Simulation summary

PBE0-D3(BJ)//ωB97X-D3(BJ) predicts that the gas-phase ion-pair formation e⁻ + GaMe(nPr) → GaMe⁺ + nPr⁻ + e⁻ (remark: not checked against measurements) has a thermodynamic threshold energy at 0 K of 9.15 eV. DFT (r2SCAN) gives a Zn atom (neighbours O at 1.95, 2.02, 2.04 and 2.24 Å; H at 1.82 Å; nearest metal In at 2.93 Å; 1.82 Å from the defect) at an O vacancy holding two H (charge 0; as two H on metals; the missing O was bonded to 2 In, 1 Ga and 1 Zn; nearest metals In at 2.1 Å, Zn at 2.2 Å, Ga at 2.3 Å, In at 2.6 Å and Zn at 3.0 Å) in amorphous InGaZnO4 (remark: such values missed their lab check; a learned potential made the glass) a ⁶⁷Zn quadrupole coupling constant (C_Q) of -13.6 MHz and an EFG tensor asymmetry of 0.85. transition-state theory on rev-vdW-DF2//r²SCAN+rVV10 gives the reaction O-H* + NbF5 → O-NbF4* + HF (first ligand exchange) on (101) surface of α-cristobalite SiO<sub>2</sub> with 4.9 Q³ silanols per nm² (cell area 1.63 nm²) (remark: r2SCAN+rVV10 missed its lab check on barriers; the products lie above the transition state) a common logarithm of the reaction rate in s⁻¹ per open site under 1 Torr of reactant gas at 200 °C of 4.2, a common logarithm of the reaction rate in s⁻¹ per open site under 1 Torr of reactant gas at 300 °C of 3.5, a common logarithm of the reaction rate in s⁻¹ per open site under 1 Torr of reactant gas at 400 °C of 3.0, a log10 k for the surface reaction of the adsorbed reactant (k in s⁻¹, 100 °C) of 3.9, a log10 k for the surface reaction of the adsorbed reactant (k in s⁻¹, 200 °C) of 5.6 and a log10 k for the surface reaction of the adsorbed reactant (k in s⁻¹, 300 °C) of 6.7. rev-vdW-DF2 predicts that substitutional Ta on the W site with an adjacent H adatom in freestanding single-layer 2H-WS<sub>2</sub> (remark: the same atoms are lower as another defect; a lower bound, as the guest's own compounds aren't counted; not checked against measurements) has a defect formation energy (DFE) for charge state 0 (W-rich, Ta source: bcc Ta, H source: H<sub>2</sub> gas) of -0.05 eV and a defect formation energy (DFE) for charge state 0 (S-rich, Ta source: bcc Ta, H source: H<sub>2</sub> gas) of -2.54 eV.